Computed values

YAg3Cl6 (C2/m) by r2SCAN → atomic volume 25.4 Å³/atom
Nd2GeP (Cmcm) by HSE06 → atomic volume 25.5 Å³/atom
(011)-oriented Ir2Si surface (Pnma) by LDA → surface energy σ 2.60 J m-2
InPt2Sb (P-6m2) by r2SCAN → magnetic moment 0.00 μ_B/atom